DFT results

ordered In0.8Ga0.2N (Imm2), (100)-oriented surface, 6.9 Å film
functional: DFT-r2SCAN
surface formation energy: 1.53 J/m²